Task: estimate the DFT (PBEsol) result for MgSc₂In in Pmmm (remark: without LO-TO splitting).
Answer: highest phonon wavenumber at q = 0 (without LO–TO splitting) 252 1/cm